Simulation summary

At the r2SCAN level, K3Pb5ThF17 [P1] shows a formation enthalpy of -3.03 eV per atom.